Calculated properties

HSE06 on r2SCAN geometries predicts that an O atom (bonded to 2 Ga and 1 Zn; 2.48 Å from the defect) at an O vacancy holding one H (charge -1; as H on metal; the missing O was bonded to 3 Ga; nearest metals Ga at 1.9 Å, Ga at 2.4 Å, Ga at 2.5 Å, Ga at 2.7 Å and Zn at 3.4 Å) in amorphous InGaZnO4 (cooled at 3 K/ps) (remark: such values missed their lab check; a learned potential made the glass; it may ionize in a larger cell; metals trap two of the electrons, and in HSE06 such forms are almost never as stable as charge +1) has a C_Q(¹⁷O) of 5.57 MHz. LAK on r2SCAN geometries predicts that an O atom (bonded to 4 In at 2.08 to 2.41 Å) in glassy In₂O₃ (non-defective cell, melt-quench realization 1) (remark: such values missed their lab check; a learned potential made the glass) has a C_Q(¹⁷O) of 1.52 MHz. DFT-r2SCAN gives an O atom (bonded to 3 In and 1 Zn at 1.94 to 2.28 Å) in amorphous multicomponent oxide with In, Ga and Zn cations in a mole ratio of 4:2:3 (non-defective cell, melt-quench realization 4) (remark: such values missed their lab check; a learned potential made the glass) a C_Q(¹⁷O) of 1.76 MHz and an asymmetry parameter of the nuclear quadrupole interaction of 0.34. LAK on r2SCAN geometries predicts that an O atom (bonded to 2 In and 2 Zn; 2.41 Å from the defect) at interstitial H (charge -1; as H on metal; nearest metals Zn at 1.7 Å, Zn at 1.7 Å, Zn at 1.8 Å, Zn at 2.8 Å and In at 3.2 Å) in amorphous In-Zn mixed oxide with a molar In-to-Zn ratio of 1:2 (remark: such values missed their lab check; a learned potential made the glass; it may ionize in a larger cell; usually not the lowest form at this charge) has a C_Q(¹⁷O) of 2.39 MHz. DFT-r2SCAN predicts that an O atom (bonded to 2 In and 2 Zn at 2.04 to 2.21 Å) in amorphous In-Zn oxide (In:Zn = 1:3) (defect-free, quenched sample 2) (remark: such values missed their lab check; a learned potential made the glass; the sign means little, as η is near 1) has a C_Q(¹⁷O) of -2.80 MHz and an asymmetry parameter of the nuclear quadrupole interaction of 0.90. LAK on r2SCAN geometries predicts that an O atom (bonded to 1 In, 1 Ga and 1 Zn; 2.88 Å from the defect) at an O vacancy (charge +2; the missing O was bonded to 1 Ga and 3 Zn; nearest metals Zn at 2.2 Å, Ga at 2.5 Å, Zn at 2.6 Å, Zn at 2.7 Å and Zn at 3.4 Å) in amorphous multicomponent oxide with In, Ga and Zn cations in a mole ratio of 1:3:6 (remark: such values missed their lab check; a learned potential made the glass) has a C_Q(¹⁷O) of 5.41 MHz. r2SCAN with semicore states gives an O atom (bonded to 2 Ga and 1 Zn at 1.82 to 1.99 Å) in amorphous In-Ga-Zn oxide (In:Ga:Zn = 2:1:2) (defect-free, quenched sample 1) (remark: such values missed their lab check; a learned potential made the glass) a C_Q(¹⁷O) of 4.39 MHz. DFT-r2SCAN gives an O atom (bonded to 2 In, 1 Ga and 1 Zn; 3.09 Å from the defect) at interstitial H (charge -1; as H on metal; nearest metals Ga at 1.8 Å, In at 1.8 Å, Zn at 2.9 Å, In at 3.0 Å and In at 3.3 Å) in amorphous multicomponent oxide with In, Ga and Zn cations in a mole ratio of 3:1:2 (remark: such values missed their lab check; a learned potential made the glass; usually not the lowest form at this charge) a C_Q(¹⁷O) of -1.52 MHz and an asymmetry parameter of the nuclear quadrupole interaction of 0.84. LAK on r2SCAN geometries gives an O atom (bonded to 3 In and 1 Zn; 3.13 Å from the defect) at an O vacancy holding one H (charge -1; as H on metal; the missing O was bonded to 1 Ga and 2 Zn; nearest metals Zn at 2.0 Å, Zn at 2.0 Å, Ga at 2.1 Å, In at 2.6 Å and Ga at 3.3 Å) in amorphous multicomponent oxide with In, Ga and Zn cations in a mole ratio of 5:1:3 (remark: such values missed their lab check; a learned potential made the glass; metals trap two of the electrons, and in HSE06 such forms are almost never as stable as charge +1) a C_Q(¹⁷O) of 2.42 MHz. HSE06 on r2SCAN geometries predicts that an O atom (bonded to 3 In and 1 Ga; 2.77 Å from the defect) at an O vacancy (charge 0; the missing O was bonded to 4 In; nearest metals In at 1.7 Å, In at 2.3 Å, In at 2.6 Å, In at 2.7 Å and Ga at 3.4 Å) in amorphous multicomponent oxide with In, Ga and Zn cations in a mole ratio of 10:1:1 (remark: such values missed their lab check; a learned potential made the glass; it may ionize in a larger cell) has a C_Q(¹⁷O) of 2.49 MHz. DFT-r2SCAN gives an O atom (bonded to 3 Ga; 2.31 Å from the defect) at an O vacancy holding one H (charge -1; as H on metal; the missing O was bonded to 4 Ga; nearest metals Ga at 1.9 Å, Ga at 2.1 Å, Ga at 2.2 Å, Ga at 2.3 Å and Ga at 3.2 Å) in glassy Ga₂O₃ (remark: such values missed their lab check; a learned potential made the glass; metals trap two of the electrons, and in HSE06 such forms are almost never as stable as charge +1) a C_Q(¹⁷O) of 4.99 MHz and an asymmetry parameter of the nuclear quadrupole interaction of 0.37. HSE06 on r2SCAN geometries predicts that an O atom (bonded to 1 In and 2 Ga; 2.66 Å from the defect) at interstitial H (charge -1; as a hydroxyl; nearest metals Ga at 2.4 Å, In at 2.4 Å, Ga at 2.6 Å, Ga at 2.7 Å and Ga at 3.3 Å) in amorphous multicomponent oxide with In, Ga and Zn cations in a mole ratio of 1:4:1 (remark: such values missed their lab check; a learned potential made the glass; metals trap two of the electrons, and in HSE06 such forms are almost never as stable as charge +1; includes a lasting rearrangement of the glass) has a C_Q(¹⁷O) of 6.26 MHz. LAK on r2SCAN geometries gives an O atom (bonded to 2 In and 1 Ga; 3.24 Å from the defect) at an O vacancy (charge 0; the missing O was bonded to 1 In, 1 Ga and 1 Zn; nearest metals Ga at 1.4 Å, In at 1.8 Å, Zn at 2.0 Å, In at 3.6 Å and In at 3.8 Å) in amorphous multicomponent oxide with In, Ga and Zn cations in a mole ratio of 2:1:1 (remark: such values missed their lab check; a learned potential made the glass) a C_Q(¹⁷O) of 4.47 MHz. DFT-r2SCAN predicts that an O atom (bonded to 3 In and 1 Zn at 2.04 to 2.19 Å) in amorphous multicomponent oxide with In, Ga and Zn cations in a mole ratio of 4:1:1 (non-defective cell, melt-quench realization 1) (remark: such values missed their lab check; a learned potential made the glass) has a C_Q(¹⁷O) of -2.07 MHz and an asymmetry parameter of the nuclear quadrupole interaction of 0.39. DFT-r2SCAN predicts that an O atom (bonded to 1 In, 2 Ga and 1 Zn; 3.35 Å from the defect) at interstitial H (charge +1; as a hydroxyl; nearest metals Zn at 2.5 Å, In at 2.7 Å, In at 2.7 Å, In at 2.7 Å and Zn at 2.9 Å) in amorphous In-Ga-Zn oxide (In:Ga:Zn = 2:1:3) (remark: such values missed their lab check; a learned potential made the glass; includes a lasting rearrangement of the glass) has a C_Q(¹⁷O) of 2.30 MHz and an asymmetry parameter of the nuclear quadrupole interaction of 0.63. LAK on r2SCAN geometries predicts that an O atom (bonded to 1 In and 3 Zn at 1.93 to 2.11 Å) in amorphous multicomponent oxide with In, Ga and Zn cations in a mole ratio of 5:1:6 (non-defective cell, melt-quench realization 3) (remark: such values missed their lab check; a learned potential made the glass) has a C_Q(¹⁷O) of -0.80 MHz. LAK on r2SCAN geometries predicts that an O atom (bonded to 1 In and 3 Zn; 2.89 Å from the defect) (the lower in coupling of 2 such) at an O vacancy holding one H (charge +1; as H on metal; the missing O was bonded to 1 In and 4 Zn; nearest metals Zn at 1.8 Å, Zn at 2.2 Å, In at 2.2 Å, Zn at 2.6 Å and Zn at 2.7 Å) in amorphous In-Zn mixed oxide with a molar In-to-Zn ratio of 1:5 (remark: such values missed their lab check; a learned potential made the glass) has a C_Q(¹⁷O) of -2.45 MHz. HSE06 on r2SCAN geometries gives an O atom (bonded to 1 In, 2 Ga and 1 Zn; 3.67 Å from the defect) at an O vacancy (charge +2; the missing O was bonded to 2 In, 1 Ga and 1 Zn; nearest metals In at 2.1 Å, Ga at 2.2 Å, Zn at 2.5 Å, Zn at 3.6 Å and In at 3.6 Å) in amorphous multicomponent oxide with In, Ga and Zn cations in a mole ratio of 1:3:2 (remark: such values missed their lab check; a learned potential made the glass) a C_Q(¹⁷O) of 2.69 MHz. LAK on r2SCAN geometries gives an O atom (bonded to 1 In and 2 Ga; 3.63 Å from the defect) at interstitial H (charge -1; as H on metal; nearest metals In at 1.8 Å, Ga at 2.7 Å, In at 2.8 Å, Ga at 2.9 Å and Ga at 3.1 Å) in amorphous In-Ga oxide (In:Ga = 1:1) (remark: such values missed their lab check; a learned potential made the glass; usually not the lowest form at this charge) a C_Q(¹⁷O) of 4.83 MHz. DFT-r2SCAN gives an O atom (bonded to 1 In and 3 Zn; 2.93 Å from the defect) at an O vacancy holding one H (charge -1; as H on metal; the missing O was bonded to 1 In and 3 Zn; nearest metals Zn at 1.8 Å, Zn at 2.1 Å, In at 2.2 Å, Zn at 2.4 Å and Zn at 3.3 Å) in amorphous In-Zn mixed oxide with a molar In-to-Zn ratio of 1:1 (remark: such values missed their lab check; a learned potential made the glass; it may ionize in a larger cell; metals trap two of the electrons, and in HSE06 such forms are almost never as stable as charge +1) a C_Q(¹⁷O) of 1.25 MHz and an asymmetry parameter of the nuclear quadrupole interaction of 0.65. HSE06 on r2SCAN geometries gives an O atom (bonded to 1 In, 2 Ga and 1 Zn; 3.41 Å from the defect) at an O vacancy (charge 0; the missing O was bonded to 2 In and 1 Ga; nearest metals In at 2.0 Å, In at 2.4 Å, Ga at 2.6 Å, Zn at 3.1 Å and In at 3.8 Å) in amorphous In-Ga-Zn oxide (In:Ga:Zn = 1:1:2) (remark: such values missed their lab check; a learned potential made the glass) a C_Q(¹⁷O) of 2.60 MHz. HSE06 on r2SCAN geometries predicts that an O atom (bonded to 2 In and 1 Ga; 3.42 Å from the defect) at an O vacancy (charge +2; the missing O was bonded to 3 In and 1 Ga; nearest metals Ga at 2.1 Å, In at 2.2 Å, In at 2.6 Å, In at 2.6 Å and Ga at 3.3 Å) in amorphous In-Ga mixed oxide with a molar In-to-Ga ratio of 2:1 (remark: such values missed their lab check; a learned potential made the glass) has a C_Q(¹⁷O) of 3.32 MHz. DFT-r2SCAN gives an O atom (bonded to 2 Ga and 1 Zn; 3.44 Å from the defect) at an O vacancy (charge 0; the missing O was bonded to 1 Ga and 2 Zn; nearest metals Ga at 1.4 Å, Zn at 1.6 Å, Zn at 2.2 Å, Ga at 3.1 Å and Ga at 3.5 Å) in amorphous Ga-Zn oxide (Ga:Zn = 1:1) (remark: such values missed their lab check; a learned potential made the glass) a C_Q(¹⁷O) of 5.09 MHz and an asymmetry parameter of the nuclear quadrupole interaction of 0.37. HSE06 on r2SCAN geometries predicts that an O atom (bonded to 2 Ga and 1 Zn; 3.14 Å from the defect) at an O vacancy (charge 0; the missing O was bonded to 3 Ga; nearest metals Ga at 1.5 Å, Ga at 1.7 Å, Ga at 2.6 Å, Ga at 3.4 Å and Zn at 3.4 Å) in amorphous multicomponent oxide with In, Ga and Zn cations in a mole ratio of 1:2:1 (remark: such values missed their lab check; a learned potential made the glass) has a C_Q(¹⁷O) of -4.87 MHz.